* rhombohedral Sc₂GeAs (R-3m): r2SCAN bulk modulus 85 GPa